Simulation summary

InSrGeH in P3m1, no. 156 by DFT (r2SCAN) -> C44 32.45 GPa, Poisson's ratio from the Hill-averaged bulk and shear moduli 0.202, longitudinal sound speed in the polycrystalline material 4.157 km s⁻¹, speed of sound (shear waves, polycrystal) 2.540 km s⁻¹, elastic-constant Debye temperature TD 298.3 K
WTiCN in P3, no. 143, vanadium replacing titanium (site 3 of 3), 1 in every 9 substituted by hybrid DFT (HSE06) -> substitution energy E_sub 0.50 eV
Mg3SeTe2 in Cc, no. 9, Ag_Mg (site 1 of 3), 1 in every 18 substituted by N12 -> net μ_spin per cell 0.978 Bohr magnetons, largest on-site spin moment 0.153 Bohr magnetons
Tl2PtCl6 in Fm-3m, (111) surface, 22.4 Å film by hybrid DFT (HSE06) -> calculated Eg 3.05 eV
NbTa2 in I4/mmm, no. 139 by DFT (r2SCAN) -> mean density of states in a window of roughly ±0.4 eV centred on EF 1.307 states/eV per atom
CoPtNi2Al2 in P4mm, (110) surface, 6.0 Å film by DFT (r2SCAN) -> mean density of states in a window of roughly ±0.2 eV centred on EF 0.636 states/eV per atom, spin polarization near the Fermi level -20.37 %, largest on-site spin moment 1.946 Bohr magnetons
AlAgY in P-6m2, no. 187, (11-20) facet, film 4.6 angstroms in thickness by DFT (r2SCAN) (remark: doubtful: the cells may differ in a second way, such as a distortion that only some of them made, so their differences needn't come from the stated change) -> mean density of states in a window of roughly ±0.2 eV centred on EF 0.862 states/eV per atom
Al4CuPdY2 in Amm2, no. 38, Zn_Al (12-fold site), 1 in every 16 substituted by DFT (PBEsol) -> substitution energy E_sub 0.37 eV
AlCr3 in Pm-3n, no. 223, In_Al, 25% In-doped by WC -> mean density of states in a window of roughly ±0.4 eV centred on EF 0.739 states/eV per atom
CoRu4Ta2Ti3 in P4mm, no. 99, neutral V_Ti (next to 4 Co, 4 Ru, 1 Ta and 5 Ti), 40-atom simulation cell, with respect to the elemental phases by DFT (r2SCAN) -> E_form 2.41 eV
YAlO3, (010) film, about 11 Å thick (on the ordered crystal's own axes), with S for the outermost O by DFT (PBEsol) -> IP 6.34 eV
cadmium silicon phosphide chalcopyrite, (110) facet, film 6.0 angstroms in thickness by hybrid DFT (HSE06) -> calculated direct band gap 1.230 eV [lab value: bulk CdSiP2 (chalcopyrite, I-42d): smallest direct gap 2.75 eV (300 K, electroreflectance)]